I loss from MoI4* to form MoI3* and I* on the Si-terminated (112) facet of tetragonal-phase MoSi2 already carrying 16.9 Si adatoms per nm², supercell area of 1.24 nm² by harmonic transition-state theory on RPBE//rev-vdW-DF2 (remark: the layer has a lower arrangement that the search missed; the surface itself rearranges; counts from the reactant's rearranged layer; may be too fast, as any rise to the separated fragments isn't counted) -> log10 of the reactive sticking probability at 300 °C 0.0
monoclinic HfO2 (space group P2_1/c, No. 14), vanadium-for-Hf substitution, charge 0, spin 1/2, about C1 symmetry, nucleus: O with 1 V at 2.08 Å and 3 Hf at 2.15 to 2.25 Å, 2.08 Å from the atom with the most spin by r²SCAN on HSE06 geometries -> oxygen-17 quadrupole coupling constant (QCC) -1.89 MHz, spin-up minus spin-down electron count in the atom's Voronoi cell -0.005 electrons
epi-Si0.5Ge0.5 on (001) Si with no strain relaxation, Ge atom (bonded to 2 Si at 2.38 to 2.39 Å and 2 Ge at 2.42 to 2.44 Å; 3.8 Å from the defect's centre; 2.1 Å into the Si0.5Ge0.5 from the interface) at a Ge vacancy (charge 0; 4.9 Å into the Si0.5Ge0.5 from the interface) in a stack by HSE06 ΔSCF (remark: atoms' shifts narrowly missed their lab check; one small model of the interface) -> change in the same atom's Ge 2p binding energy on introducing the defect -0.08 eV
the second transition state in the aqueous cleavage of the Si-N bond of Si(NH2)2(OH)-NHSiH3 (a cluster model of silicon nitride) by water, 2 further explicit waters, in pure water, associative path; at this point: H transfer by ωB97M-V/SMD//B3LYP-D4 -> WBI(Si–N_leaving) 0.49, IAO charge on the central Si atom 1.77 e, charge of the departing N atom in the intrinsic atomic orbital basis -1.03 e
palladium at the Σ3 (112)[1-10] symmetric tilt grain boundary in fcc rhodium, one solute per 0.71 nm² of GB, occupying the Rh site that is most compressed by r2SCAN (remark: this method missed its lab check) -> energy change on moving the solute from a substitutional site in bulk Rh to the segregation site 0.02 eV
one V atom on free-standing monolayer 1H-MoTe2 with two Te vacancies, one in each face and as close as they can be by HSE06+rVV10 on r²SCAN+rVV10 geometries (remark: the same calculation in r2SCAN+rVV10 missed its lab check) -> E_sheet + E_free atom − E_sheet+atom at the most stable site 3.59 eV, ETS (through-sheet penetration, free atom = 0) -3.00 eV, energy of the lowest-energy site referenced to the adatom on the pristine sheet -1.95 eV, energy at the through-sheet saddle point with respect to an adatom on the defect-free sheet -1.35 eV
amorphous Si2N2O with 1.7 NH2, 3.4 OH and 3.4 NH per nm², I atom (bonded to Hf) of intact adsorbed HfI4, coverage 0.85 per nm² by r²SCAN on r²SCAN+rVV10 geometries (remark: one small patch, and a learned potential made the glass; the surface is metastable, as it has a lower form; a bond of the surface opens) -> ground-state Bader charge of I -0.56 e, net Bader charge of the core-ionized iodine atom, core-hole charge included 0.12 e, increase in the adsorbate's Bader electron population with the core hole (an overestimate of the charge transfer) 0.14
reaction Ru(CO)4* → Ru(CO)3* + CO* on the Ru/Si termination of CsCl-type RuSi(110) precovered by Si at 14.4 per nm², supercell area of 0.97 nm² by rev-vdW-DF2 -> Ru–C distance in the transition state, breaking bond 3.26 Å, magnitude of the imaginary frequency at the transition state in the rigid-slab approximation 37 cm^-1, net Bader charge of the adsorbate at the transition state -2.38 e, ZPE correction to the forward barrier -0.03 eV
bare Al(111) surface, ordered monolayer of the phosphonic acid C12H27O3P (R-PO(OH)2 → RPO3* + H2, R = dodecyl) by r²SCAN+rVV10 on rev-vdW-DF2 geometries (remark: not checked against measurements; a thicker slab binds a little more weakly; a small difference, which magnifies errors) -> differential reaction energy per molecule from 3.63 to 4.15 molecules/nm² (negative = favorable) -4.6 eV
α-cristobalite SiO2(101) with a single-silanol density of 4.9 nm⁻², band of the antisymmetric C-H stretch of CH3 bonded to N (the lower in wavenumber of 2 such; 6 modes per cell) at the reacting site after the step O-Mo(NMe2)3* → O-MoH(NMe2)2* + MeN=CH2 (earlier: Mo(NMe2)4 binds at O-H and loses NMe2 as HNMe2), 1.6 nm² surface cell by r²SCAN+rVV10 (remark: such values missed their lab check in r2SCAN+rVV10; the product may have lower forms) -> intensity-weighted mean harmonic frequency 3055 cm^-1, anharmonic vibrational frequency in the Morse approximation 2923 cm^-1, harmonic frequency of the deuterated isotopologue (D replacing H) 2263 cm^-1
Y2Si2O7 in non-crystalline form, one Ne atom, energetically preferred site in one glass model, centered 2.5 Å from the nearest atom of the unperturbed network, closest approach Ne–O at 2.59 Å by rev-vdW-DF2 on r²SCAN+rVV10 geometries (remark: not checked against measurements; a learned potential made the glass) -> solution energy (relative to the free gas, negative if bound) 0.15 eV
Zr(N(CH3)2)4 + OH → Zr(CH3NCH2)(N(CH3)2)3 + H2O in the gas phase by ωB97X-D3(BJ) -> charge on Zr in the first product from Hirshfeld population analysis 0.63 e, d(O–H) of the new bond in the second product 0.96 Å, Mayer bond order (MBO) of the newly formed O–H bond in the second product 1.00, q_Hirshfeld(O) in product 2 -0.33 e
Sb-on-Si substitution at the coincidence heterointerface of Pnma NiSi(010) and WC-prototype TaN(0001) with Ta termination, Si replaced by a solute atom 1.0 Å from the interface, coverage one solute per 1.42 nm², 5 and 19 surface cells matched, relative rotation 7.4°, TaN strained 3.5% and -3% by r2SCAN (remark: not checked against measurements; an idealized interface, with no sites tried inside the TaN) -> ΔE_seg from a substitutional site in bulk NiSi (negative = attractive) -0.36 eV
reaction Al(CH3)2I* → Al(CH3)I* + CH3* on Al/Cu-terminated η2-CuAl(001) (axes b < c < a) by harmonic transition-state theory on optB88-vdW//rev-vdW-DF2 (remark: the same calculation in rev-vdW-DF2 missed its lab check on barriers) -> lg(k_fwd/s⁻¹) at 200 °C 11.2, lg(k_fwd/s⁻¹) at 300 °C 11.5, lg(k_fwd/s⁻¹) at 400 °C 11.8, log10 of the site-normalized backward rate constant in s⁻¹ at unit coverages, 300 °C 9.2, log10 of the reactive sticking probability at 300 °C 0.0
amorphous multicomponent oxide with In, Ga and Zn cations in a mole ratio of 1:3:6, O atom (bonded to 1 In and 3 Zn at 1.98 to 2.14 Å), pristine, quenched model 5 by r2SCAN (remark: such values missed their lab check; a learned potential made the glass) -> ¹⁷O quadrupolar coupling constant C_Q -3.56 MHz, EFG asymmetry parameter η 0.40
Ge(100)-(2×1):H with one H bonded to each Ge of every dimer, band of the bend of GeH bonded to three Ge (8 modes per cell) at the reacting site before the step Ge-H* + Hf(NMe2)4 → Ge-Hf(NMe2)3* + HNMe2, 1.3 nm² surface cell by r²SCAN+rVV10 (remark: not checked against measurements) -> IR band intensity per simulation cell (electric field along the surface normal) 1.2 km/mol
wurtzite ZnO, Li–Cu defect pair (Li_i–Cu_Zn), charge 0, Cs symmetry, local vibrational mode: the 7th highest of 7, mainly a stretch of Zn-Li, in a phonon gap by r2SCAN (remark: its lab check passed, but had no case like this) -> harm. freq. 330 cm^-1, harmonic vibrational wavenumber after ⁷Li → ⁶Li substitution of the defect Li atom 336 cm^-1
InN:Sn (P6₃mc) with [Sn] = 4.5×10²⁰ cm⁻³ (1.39% of In sites), without spin-orbit coupling, periodic arrangement of neutral dopant atoms, undoped bulk r2SCAN cell dimensions by r2SCAN (remark: not checked against measurements) -> theoretical forbidden energy gap of the dopant-free host 0.068 eV
amorphous Ga-Zn oxide (Ga:Zn = 2:1), O atom (bonded to 2 Ga and 2 Zn; 2.95 Å from the defect) at interstitial H (charge -1; as H on metal; nearest metals Ga at 1.5 Å, Zn at 2.4 Å, Ga at 2.5 Å, Ga at 2.9 Å and Ga at 3.3 Å) by HSE06 on r²SCAN geometries (remark: such values missed their lab check; a learned potential made the glass; usually not the lowest form at this charge) -> ¹⁷O quadrupolar coupling constant C_Q 3.07 MHz
an N vacancy near the interface of Al2O3 on GaN(0001), 6.1 Å into the GaN from interface 2, the N face, (000-1), of GaN against Al2O3, total charge +2, reaction: H in the N vacancy → the vacancy + H on a nearby anion by r²SCAN + transition-state theory with a kT/h prefactor (remark: one path at one site in one model; the products have a lower arrangement; not checked against measurements) -> log10 of the ZPE-corrected reverse rate constant in s⁻¹ at 125 °C 3.8, log10 of the ZPE-corrected reverse rate constant in s⁻¹ at 400 °C 7.7
aqueous Ti(OH)3-OTi(OH)3 + HF reaction (Ti–O cleavage, TiO2 cluster model), no further explicit waters, etchant at 1 mol/L, a path on which the metal first binds the new group by ωB97M-V/SMD//B3LYP-D4 (remark: this method missed its lab check; includes the metal's uptake of water; the metal may hold too few waters; forms with a further bridge, which can be much lower, were left out) -> relative electronic energy of the product complex (separated reactants set to zero) -59.3 kJ/mol
substitutional Pd on Al sites at the (112)[1-10] symmetric tilt grain boundary of θ-phase CuAl2, one impurity atom per 0.83 nm² by r2SCAN (remark: not checked against measurements; the fracture surfaces are metastable) -> Rice-Wang embrittlement energy per solute atom, signed negative for embrittlers and positive for cohesion enhancers, solute not redistributed after cleavage 0.10 eV, W_sep(segregated) − W_sep(clean), as-cleaved solute position 0.02 J/m², surface segregation energy from a substitutional site in bulk CuAl2, solute left at its as-cleaved site (negative if bound) -0.67 eV
bare C54-TiSi2(001), surface Ti atom (bonded to 8 Si, and to Al of the adsorbate; level with the adsorbate-free surface's top heavy atom) beside reacted AlHMe2 (split into C2H6Al (on Si and Ti) and H (on Si and Ti)), coverage 0.64 per nm² by PBEsol ΔSCF on r²SCAN+rVV10 geometries (remark: its lab check passed, but had no case like this; the thin slab distorts; the surface is metastable, as it has a lower form; its calibration, in a metal, may not carry over; other products may be lower) -> Ti 2p3/2 binding energy (referenced to the Fermi level, calibrated to one measured line) 453.92 eV
rutile (TiO2), Mo-for-Ti substitution (Mo_Ti), charge 0, spin 1, about C2h symmetry, nucleus: Mo with 6 O at 1.97 to 2.05 Å, part of the defect and with the most spin by HSE06 -> spin-up minus spin-down electron count in the atom's Voronoi cell 1.507 electrons, s-projected spin magnetization within the atom's PAW sphere 0.007 electrons, integrated p spin density inside the atomic PAW sphere -0.001 electrons, d-projected spin magnetization within the atom's PAW sphere 1.396 electrons, atomic f spin population ρf (PAW sphere) 0.002 electrons